Computed values

With GGA-PBEsol, we obtain for hexagonal gallium(III) sulfide (P6₁, No. 169) ((112̄0) in-plane biaxial strain of -1%) an energy relative to the unstrained cell of 1.220 meV/atom and a mean in-plane stress, positive in tension of -0.930 GPa.
With DFT-LDA, we obtain for Al2SSe2 (Cc) (-1% biaxial strain in the (010) plane) an energy relative to the unstrained cell of 1.214 meV/atom and a mean in-plane stress, positive in tension of -0.802 GPa.
Calculations on BaTeSe2 (P4mm) (+1% biaxial strain in the (001) plane) with WC yield an energy relative to the unstrained cell of 2.876 meV/atom and a mean in-plane stress, positive in tension of 1.426 GPa.
With GGA-PBEsol, we obtain for GeSi2 (I-4m2) (+2.4% uniaxial strain along [001], other dimensions held) an energy relative to the unstrained cell of 5.264 meV/atom and a uniaxial stress, positive in tension of 3.357 GPa.
With PET-OMat-S (machine-learned potential), we obtain for Ti2CuGe (P4/mmm) (-0.5% biaxial strain in the (001) plane) an energy relative to the unstrained cell of 0.261 meV/atom and a mean in-plane stress, positive in tension of -0.570 GPa.
With r²SCAN, we obtain for calcium peroxide (Cmcm, No. 63) ((001) in-plane biaxial strain of -3%) an energy relative to the unstrained cell of 16.41 meV/atom and a mean in-plane stress, positive in tension of -6.322 GPa.
Calculations on PdSbAs (Pmn21) (-0.8% biaxial strain in the (001) plane) with SevenNet-0 (machine-learned potential) (remark: doubtful: it relaxed to a cell whose proportions differ from the given one's by over 8%) yield an energy relative to the unstrained cell of 0.622 meV/atom and a mean in-plane stress, positive in tension of -0.550 GPa.
With PET-OMAD-S+D3(BJ) (machine-learned potential), we obtain for Cs₂SrF₄ (I4/mmm, No. 139) ((001) in-plane biaxial strain of +0.5%) an energy relative to the unstrained cell of 0.286 meV/atom and a mean in-plane stress, positive in tension of 0.399 GPa.
Calculations on IrSnTe (P2₁/c, No. 14) ((001) biaxial strain, ε_∥ = -4.5%, ε_⊥ = 0) with PET-OMat-S (machine-learned potential) yield an energy relative to the unstrained cell of 90.39 meV/atom and a mean in-plane stress, positive in tension of -15.35 GPa.
With r²SCAN, we obtain for Rb2AuCuSe2 (C2/m) (+2% uniaxial strain along [100], other dimensions held) an energy relative to the unstrained cell of 1.428 meV/atom and a uniaxial stress, positive in tension of 0.642 GPa.
With Stillinger-Weber (force field), we obtain for cadmium telluride (uniaxial strain ε = +1% along [111]) an energy relative to the unstrained cell of 0.629 meV/atom and a uniaxial stress, positive in tension of 0.596 GPa.
With r2SCAN+rVV10+SOC, we obtain for YInGe₂O₇ (C2, No. 5) ((001) in-plane biaxial strain of -1%) an energy relative to the unstrained cell of 1.533 meV/atom and a mean in-plane stress, positive in tension of -1.868 GPa.
With PET-MAD-S 1.6 (machine-learned potential), we obtain for HfZrTi2Ni4Ge4 (Pm) (+3.38% shear strain between [010] and [001]) an energy relative to the unstrained cell of 5.051 meV/atom and a shear stress of 2.945 GPa.
With PET-OMat-S (machine-learned potential), we obtain for GdTaO4 (P2/c) (+4.5% shear strain between [010] and [100]) an energy relative to the unstrained cell of 5.160 meV/atom and a shear stress of 2.811 GPa.
Calculations on CdZn₂S₃ (I4̄m2, No. 119) ((001) in-plane biaxial strain of +1.5%) with Stillinger-Weber (force field) yield an energy relative to the unstrained cell of 3.714 meV/atom and a mean in-plane stress, positive in tension of 1.843 GPa.
With MACE-MPA-0 (machine-learned potential), we obtain for Mg₂SeTe (I4̄2d, No. 122) ((001) in-plane biaxial strain of +2.4%) an energy relative to the unstrained cell of 4.264 meV/atom and a mean in-plane stress, positive in tension of 0.916 GPa.
With r²SCAN, we obtain for Al₂SbAs (P4/mmm, No. 123) (+2.4% [110] uniaxial strain, lateral dimensions fixed) (remark: doubtful) an energy relative to the unstrained cell of 4.485 meV/atom.
Calculations on BaAgAuF₆ (C2, No. 5) (strained +2.25% in shear between [001] and [010]) with r2SCAN+D3(BJ)-ATM yield an energy relative to the unstrained cell of 0.017 meV/atom and a shear stress of 0.016 GPa.
Calculations on GeSi3 (P-4m2) (+0.75% biaxial strain in the (001) plane) with GGA-PBEsol yield an energy relative to the unstrained cell of 1.109 meV/atom and a mean in-plane stress, positive in tension of 1.178 GPa.
Calculations on Cu₂ZnGeTe₄ (I4̄, No. 82) (uniaxial strain ε = +2% along [100]) with DFT-LDA yield an energy relative to the unstrained cell of 1.587 meV/atom and a uniaxial stress, positive in tension of 0.995 GPa.
With vdW-DF3-opt1, we obtain for 1T-hafnium diselenide (P3̄m1, No. 164) (strained +1.8% in shear between [11̄00] and [112̄0]) an energy relative to the unstrained cell of 1.201 meV/atom and a shear stress of 0.867 GPa.
With DFT-LDA, we obtain for beryllium selenide (P4/nmm, No. 129) (uniaxial strain ε = -1% along [100]) an energy relative to the unstrained cell of 0.797 meV/atom and a uniaxial stress, positive in tension of -1.358 GPa.
With DFT-LDA, we obtain for zirconium disulfide (P6₃mc, No. 186) (uniaxial strain ε = +3% along [112̄0]) an energy relative to the unstrained cell of 7.428 meV/atom and a uniaxial stress, positive in tension of 3.683 GPa.
Calculations on In2Ga3P4Sb (R3m) (+1.6% biaxial strain in the (0001) plane) with PET-MAD-S 1.6 (machine-learned potential) yield an energy relative to the unstrained cell of 5.046 meV/atom and a mean in-plane stress, positive in tension of 2.077 GPa.
With rev-vdW-DF2, we obtain for delafossite LaCuO₂ ((0001) in-plane biaxial strain of +1.2%) an energy relative to the unstrained cell of 2.673 meV/atom and a mean in-plane stress, positive in tension of 1.903 GPa.
Calculations on K3ScCl6 (R-3) (+2.4% uniaxial strain along [0001], other dimensions held) with GGA-PBEsol yield an energy relative to the unstrained cell of 1.160 meV/atom and a uniaxial stress, positive in tension of 0.514 GPa.
Calculations on Na2TlInBr4 (P2/m) (-3% uniaxial strain along [100]) with r²SCAN yield an energy relative to the unstrained cell of 1.425 meV/atom and a uniaxial stress, positive in tension of -0.476 GPa.
Calculations on arsenopyrite-type iridium pernitride ((010) in-plane biaxial strain of +2.4%) with CHGNet 0.3.0 (machine-learned potential) (remark: doubtful) yield an energy relative to the unstrained cell of 16.13 meV/atom and a mean in-plane stress, positive in tension of 10.37 GPa.
Calculations on MgPb₂SnS₄ (P2/m, No. 10) (uniaxial strain ε = -1.2% along [100]) with GGA-PBEsol yield an energy relative to the unstrained cell of 0.642 meV/atom and a uniaxial stress, positive in tension of -0.738 GPa.
Calculations on Ba3MoO6 (C2/m) (-1% biaxial strain in the (010) plane) with PET-MAD-S 1.6 (machine-learned potential) yield an energy relative to the unstrained cell of 1.763 meV/atom and a mean in-plane stress, positive in tension of -1.721 GPa.
With GGA-PBEsol, we obtain for calcium orthostannate (Pbam, No. 55) ((001) in-plane biaxial strain of -3%) an energy relative to the unstrained cell of 19.18 meV/atom and a mean in-plane stress, positive in tension of -8.133 GPa.
With TM, we obtain for SrCu₂O₂ (I4₁/amd, No. 141) (uniaxial strain ε = +1% along [001]) an energy relative to the unstrained cell of 0.642 meV/atom and a uniaxial stress, positive in tension of 1.396 GPa.